r2SCAN+rVV10 gives the band of the rock of CH3 bonded to N (mixed with the antisymmetric N-C stretch of CH3 bonded to N; the 4th highest in wavenumber of 4 such; one mode per cell) at the reacting site after the step O-H* + SiMe2(NMe2)2 → O-SiMe2(NMe2)* + HNMe2 on α-cristobalite SiO2(101) with 4.9 single silanols per nm² (1.6 nm² cell) (remark: the product may have lower forms) a share of the named motion in the band of 55 %.
r2SCAN+rVV10 predicts that the band of the bend of NH bonded to Ru and Si (mixed with the bend of CH bonded to two C and Ru; the higher in wavenumber of 2 such; one mode per cell) at the reacting site after the step N-H* + Ru(EtCp)(dmpd) → N-Ru(EtCp)* + Hdmpd (dmpd = 2,4-dimethylpentadienyl) on β-Si₃N₄(0001) with NH₂ and NH coverages of 6.0 and 6.0 nm⁻² (1.5 nm² surface cell) (remark: the product may have lower forms) has a share of the named motion in the band of 48 %.
r2SCAN+rVV10 gives the band of the skeletal bend at O bonded to C and two Ru (mixed with the Ru-C stretch of CH2 bonded to O and Ru; one mode per cell) at the reacting site after the step OMe* → H2C=O* + H* (earlier: OMe is adsorbed alone) on clean Ru(0001) (1.0 nm² surface cell) (remark: the product may have lower forms) a share of the named motion in the band of 46 %.
r2SCAN+rVV10 gives the band of the symmetric Hf-O stretch of O bonded to C and Hf (mixed with the motion of the slab's own bonds; one mode per cell) at the reacting site after the step O-H* + Hf(OMe)4 → O-Hf(OMe)3* + MeOH on hydroxylated α-Al₂O₃(0001) with a bridging OH density of 15.3 nm⁻² (1.4 nm² surface cell) (remark: the product may have lower forms; less sure, as it couples to atoms that were held) a share of the named motion in the band of 44 %.
r2SCAN+rVV10 gives the band of the torsion of OH bonded to Hf (mixed with the motion of the slab's own bonds; one mode per cell) at the reacting site before the step O-H* + Si(nPr)Cl3 → O-Si(nPr)Cl2* + HCl on HfO₂(-111) (monoclinic, hydroxylated, terminal OH 2.3/nm², bridging OH 2.3/nm²) (1.3 nm² surface cell) (remark: less sure, as it couples to atoms that were held) a share of the named motion in the band of 63 %.
r2SCAN+rVV10 predicts that the band of the torsion of OH bonded to Si (mixed with the bend of OH bonded to two Zn; bend of OH bonded to Ga and In; one mode per cell) at the reacting site after the step O-SiH3* + H2O → O-SiH2(OH)* + H2 (earlier: SiH3(NiPr2) binds at O-H and loses NiPr2 as HNiPr2) on OH-terminated amorphous InGaZnO₄ (6.9 OH nm⁻²) (1.2 nm² surface cell) (remark: one small patch, and a learned potential made the glass; the product may have lower forms) has a share of the named motion in the band of 30 %.
r2SCAN+rVV10 gives the band of the rock of CH3 bonded to C (mixed with the wag of CH2 bonded to C and Zn; the 2nd highest in wavenumber of 4 such; one mode per cell) at the reacting site after the step ZnEt2 → ZnEt* + Et* on clean Rh(111) (1.0 nm² surface cell) (remark: the product may have lower forms) a share of the named motion in the band of 49 %.